Calculated properties

Within r²SCAN, GaCdSbS in Pmn2₁, #31 is found to have a G-modulus of 26 GPa and a modulus of elasticity of 68 GPa.
Within r²SCAN, the (10-10) surface of CuZnS2 in P3m1 is found to have an E_surf of 0.52 J/m2.
BiRhTe in P213 was studied in r²SCAN, where its mean atomic volume equals 23.6 Å3/atom.
Within r²SCAN+rVV10, RhYSi₂ in Cmcm, #63 is found to have a total magnetic moment per atom of 0.00 μB/atom.
MgAgYTe₃ in R3m, #160 was studied in r²SCAN, where its formation energy from the elements equals -1.07 eV per atom.
Within r²SCAN, TiTaBi2 in P4mm is found to have a r2SCAN resistivity of a square wire of width 8 nm at 300 K of 21.5 μΩ cm.
CdSb2 in Pna21 was studied in r²SCAN+rVV10, where its formation energy from the elements equals -0.02 eV per atom.
Al₅O₃N₃ in Pmm2, #25 was studied in r²SCAN, where its formation energy from the elements equals -2.28 eV per atom.
Within r²SCAN, CoGe₂ in Fm3̄m, #225 is found to have a volumetric mass density of 7.72 g/cc, a formation energy with respect to competing phases of 62 meV per atom, a cohesive energy of 4.17 eV per atom and a total DOS at the Fermi energy of 0.42 per eV per atom. Experimentally, CoGe2 (face-centered orthorhombic) has a density of 7.5 g/cm³.
Within r²SCAN, from the optical spectrum, BaN₄ in Pnma, #62 is found to have a free-carrier plasma energy of 2.02 eV.
InK₃Sb₂ in Ibam, #72 (temperature: 300) was studied in r²SCAN+rVV10, where its highest principal lattice thermal conductivity (LTC) at 300 K from an r2SCAN phonon BTE calculation equals 0.72 W/(m·K), its isotopically pure average lattice thermal conductivity at 300 K (r2SCAN, BTE) equals 0.64 W/(m·K), its proportion of heat-carrying phonon scattering due to four-phonon interactions in an r2SCAN BTE calculation at 300 K equals 13.0 %, its phonon mean free path at 50% cumulative lattice thermal conductivity at 300 K (BTE, r2SCAN) equals 9.0 nm, its lattice contribution to the thermal conductivity along a at 300 K (Boltzmann transport, r2SCAN functional) equals 0.69 W/(m·K) and its component of the lattice thermal conductivity tensor along b at 300 K (DFT-r2SCAN, BTE) equals 0.50 W/(m·K).
Within r²SCAN, Fe₂SrO₄ in Cmc2₁, #36 is found to have a site magnetic moment (max.) of 3.48 μB, a Js of 0.00 T and a lowest energy among non-FM spin configurations, referenced to FM of -446 meV per magnetic atom.
Within r²SCANh, Sn₂Bi₂O₇ in P2₁2₁2₁, #19 is found to have a calculated band gap Eg of 3.79 eV. When Sn2Bi2O7 (phase not stated) is measured, the optical gap is 2.79 eV (powder, direct-transition Tauc plot, UV-vis diffuse reflectance).
ZrKS₂ in R3̄m, #166 was studied in r²SCAN, where its formation energy from the elements equals -1.76 eV per atom.
Within r²SCAN, a SnGa₄Mg₂(101) slab in I4/mmm, #139 is found to have an E_surf of 0.67 J/m2.
In₂TlCsTe₄ in C2/c, #15 was studied in HSE, where its calculated band gap Eg equals 1.94 eV.